Calculated properties

compound & space group & case & method & remark & result \\
\hline
reaction [CH3][N]1[SiH2]2[N]([CH3])[C]12[CH3]* → [CH3][N]1[SiH]2[N]([CH3])[C]12[CH3]* + H* on Ni/Si-terminated NiSi(010) (axes b < a < c) & - & - & harmonic transition-state theory on r2SCAN+rVV10//rev-vdW-DF2 & the same calculation in rev-vdW-DF2 missed its lab check on barriers; a bond is so stretched that an adsorbate may be little more than its pieces & base-10 logarithm of the forward reaction rate constant in s⁻¹ at 200 °C 11.3; base-10 logarithm of the forward reaction rate constant in s⁻¹ at 300 °C 11.7; base-10 logarithm of the forward reaction rate constant in s⁻¹ at 400 °C 12.0 \\
RuCl2(CO)3 on Al/Ru(0001) at an Al precoverage of 13.8 atoms/nm² & - & 1.02 nm² surface supercell & optB88-vdW//rev-vdW-DF2 & the same calculation in rev-vdW-DF2 missed its lab check on clean surfaces; an adsorbed state may be short-lived; it may split as it lands & adsorption energy E_ads (negative = bound) -3.63 eV; change in E_ads with respect to the pristine surface (positive = less strongly bound) 1.12 eV \\
an extra Sb atom in amorphous sp²-bonded BN & - & charge +2, mean over cells' lowest sites & r²SCAN & this method missed its lab check; the glass is a bond-switching model & nearest-neighbour distance from Sb 2.10 Å \\
ZB gallium(III) arsenide & - & silicon–carbon complex (Si_Ga–C_As), charge 0, C3v symmetry, local vibrational mode: the 3rd highest of 4, 2-fold degenerate & r²SCAN & - & kinetic energy distribution (KED) fraction for the Si atom in the defect 0.79; fractional contribution to the mode's kinetic energy from the largest contributor of 3 arsenic atoms 2.46 Å from the defect's silicon 0.04; proportion of the vibrational mode's kinetic energy carried by an As neighbour 2.46 Å away from the Si of the defect (2nd greatest share of 3 such neighbours) 0.04; fraction of the mode's kinetic energy on an As atom 2.46 Å from the defect's Si (3rd largest fraction among 3 such atoms) 0.04; kinetic energy distribution (KED) fraction for the C atom in the defect 0.03 \\
a-InGaZnO (In:Ga:Zn = 1:3:6) & - & O atom (bonded to 1 In and 3 Zn; 2.82 Å from the defect) at interstitial H (charge +1; as a hydroxyl; nearest metals Zn at 2.4 Å, Zn at 2.4 Å, Zn at 2.6 Å, Ga at 2.8 Å and Zn at 2.8 Å) & HSE06 on r2SCAN geometries & such values missed their lab check; a learned potential made the glass; includes a lasting rearrangement of the glass & electric quadrupole coupling constant C_Q of the O-17 nucleus -2.46 MHz \\
w-aluminum nitride & - & molybdenum substitutional on aluminum (Mo_Al), total spin moment of 2 μB in the +1 charge state and 1 μB in the 0 charge state & r²SCAN & the spin is unsure; this method missed its lab check & (+1/0) level relative to the valence band maximum 3.32 eV; (+1/0) level's depth below the conduction band minimum 1.59 eV \\
O vacancy near the SiO2 interface on the polar faces of 4H-SiC (model 3) & - & 1.1 Å into a-SiO2 from interface 1, SiO2/4H-SiC(0001) (Si face), 2 Si neighbors & HSE & one site in one model; one charge is only metastable; this method missed its lab check & vertical -1-to-0 level measured from the valence band maximum of 4H-SiC 2.72 eV; relaxation energy after the vertical transition from charge -1 to 0 0.83 eV; ΔQ (0/-1) 4.9 amu^½ Å \\
the fourth transition state in the aqueous cleavage of the Ti-N bond of TiF3-NHTi(OH)3 (a cluster model of the oxidised surface of a nitride of Ti) by HO2⁻ (keeping its O-O bond) & - & 3 further explicit waters, etchant at 1 mol/L, a path on which the metal first binds the new group; at this point: Ti-N breaks & B3LYP-D4/C-PCM & - & d(Ti–N) for the bond to the leaving group 3.152 Å; imaginary-mode frequency ν_i (magnitude) 55 cm⁻¹ \\
trigonal W2C (tungsten semicarbide) & #162 & Sn in solid solution, Δμ_i ≤ 0 and vacancy E_f ≥ 0 as the only bounds on the rich limits, no limits from other compounds & PBEsol on r2SCAN geometries & not checked against measurements; a lower, disordered structure isn't counted; this route is in doubt & Q_int (equilibrium, W-rich, from the most stable site) 5.62 eV; Q_int (equilibrium, C-rich, from the most stable site) 5.72 eV \\
reaction Ti(N(CH3)2)3(Cp)* + H* → Ti(N(CH3)2)2(Cp)* + HN(CH3)2* on Si/Ti-terminated C54-TiSi2(131) (axes a < b < c) & - & - & r2SCAN+rVV10//rev-vdW-DF2 & the same calculation in rev-vdW-DF2 missed its lab check; an adsorbate's ring lies on the surface, and has nearly left its metal; only an estimate, as no saddle converged & E_act vs. separately adsorbed reactants 1.01 eV \\
HfO2 & Pca21 & Zr on Hf's site, charge -1, spin 1/2, about C1 symmetry, nucleus: Zr with 7 O at 2.10 to 2.29 Å, part of the defect and with the most spin & HSE & not checked against measurements; the electron may be partly the host's own & ⁹¹Zr nuclear quadrupole coupling constant (NQCC) 33.9 MHz; EFG asymmetry (V_xx − V_yy)/V_zz 0.08 \\
a-InGaZnO (In:Ga:Zn = 2:3:1) & - & O atom (bonded to 1 In, 2 Ga and 1 Zn; 2.68 Å from the defect) at an O vacancy holding two H (charge 0; as two H on metals; the missing O was bonded to 1 In and 2 Ga; nearest metals In at 1.9 Å, Ga at 2.0 Å, Ga at 2.5 Å, Ga at 3.2 Å and Ga at 3.6 Å) & LAK on r2SCAN geometries & such values missed their lab check; a learned potential made the glass; includes a lasting rearrangement of the glass & electric quadrupole coupling constant C_Q of the O-17 nucleus -2.21 MHz \\
single Nb atom on free-standing ML 1H-MoTe2 with one empty Te column & - & - & rev-vdW-DF2 on r2SCAN+rVV10 geometries & not checked against measurements; leaving the opening costs more & permeation barrier across the sheet, referenced to the landing site 0.89 eV \\
stibnite (antimony sulfide) & - & gallium substitutional on antimony (Ga_Sb), 4c site, 5-fold coordinated by sulfur, average site–S distance 2.70 Å & r2SCAN+rVV10 & - & nearest-neighbour Ga–S distance, charge state 0 2.26 Å; distance of the Ga atom from the lattice site, charge 0 0.64 Å; nearest-neighbour Ga–S distance, charge state -2 2.68 Å; distance of the Ga atom from the lattice site, charge -2 0.29 Å \\
gas-phase reaction Hf(vinyl)(OMe)3 → Hf(OMe)3 + vinyl & - & - & a collision-limit estimate on ωB97M-V//PBE0-D3(BJ) & not checked against measurements & log10 of an upper bound on the high-pressure rate constant in s⁻¹ at 200 °C -20.2; log10 of an upper bound on the high-pressure rate constant in s⁻¹ at 300 °C -13.3; log10 of an upper bound on the high-pressure rate constant in s⁻¹ at 400 °C -8.4 \\
single Zn atom on free-standing monolayer 1H-MoTe2 with one Te of the top layer substituted by O & - & - & r2SCAN+rVV10 & this method missed its lab check & E_b at the lowest-energy site, relative to the free atom (positive = bound) 0.59 eV; transition-state energy for penetration relative to the free atom 1.67 eV; relative energy of the deepest site (zero: Zn atom in its bulk) 1.10 eV; transition-state energy for passing through the sheet, relative to bulk Zn 3.36 eV; energy at the most stable site relative to an adatom on the pristine sheet -0.38 eV; energy difference between the penetration transition state and an adatom on the pristine sheet, positive if the transition state is higher 1.88 eV \\